First-principles data

With rev-vdW-DF2, we obtain for the band of the rock of CH3 bonded to Si (the highest in wavenumber of 3 such; 3 modes per cell) at the reacting site after the step SiMe3(NMe2) → SiMe3* + NMe2* on bare α-quartz SiO2(0001), closed by siloxane bridges (1.4 nm² cell) (remark: such values missed their lab check in r2SCAN+rVV10; the product may have lower forms) an intensity-weighted band center in the harmonic approximation of 842 cm⁻¹.